1. fourth transition state in the aqueous cleavage of the Si-Si bond of SiH3-SiH3 (a cluster model of silicon) by water (helped by ethylenediamine), 3 further explicit waters, etchant at 1 mol/L, associative path; at this point: 2 H transfers: ωB97M-V/SMD//B3LYP-D4 central Si atomic charge (IAO) 1.02 e, intrinsic atomic orbital (IAO) charge of the departing silicon 0.05 e
2. glassy InGaZnO4, In atom (neighbours O at 2.05, 2.12, 2.16, 2.29 and 2.44 Å; nearest metal Ga at 2.98 Å; 2.03 Å from the defect) with the most spin in its sphere at an O vacancy (charge +1; the missing O was bonded to 2 In and 2 Ga; nearest metals In at 2.0 Å, Ga at 2.1 Å, Ga at 2.3 Å, In at 2.6 Å and Zn at 2.9 Å): r2SCAN (remark: not checked against measurements; a learned potential made the glass; it may ionize in a larger cell; this method's Ga and In couplings were 30 to 70% too small in two measured radicals; the isotropic part lacks core polarization; this form is never the stable one in HSE06) A_iso(¹¹⁵In) 1834 MHz, principal ¹¹⁵In hyperfine coupling constant of least magnitude 1782 MHz, ¹¹⁵In hyperfine coupling tensor principal component (intermediate in magnitude) 1784 MHz, largest-magnitude principal value of the ¹¹⁵In hyperfine tensor 1936 MHz
3. amorphous SiO2 with 4.1 OH per nm², band of the Si-O stretch of OH bonded to Si (mixed with the bend of OH bonded to Si; motion of the slab's own bonds; the higher in wavenumber of 2 such; one mode per cell) at the reacting site after the step O-H* + SiH3(NiPr2) → O-SiH3* + HNiPr2, 1.5 nm² cell: PBEsol (remark: not checked against measurements; one small patch, and a learned potential made the glass; the product may have lower forms) out-of-plane IR intensity per cell 2.7 km/mol
4. gaseous TaCl3Br2, name: dibromotrichlorotantalum: ωB97M-V without VV10//ωB97X-D3(BJ) (remark: not checked against measurements) α_iso (static, electronic) 19.5 Å³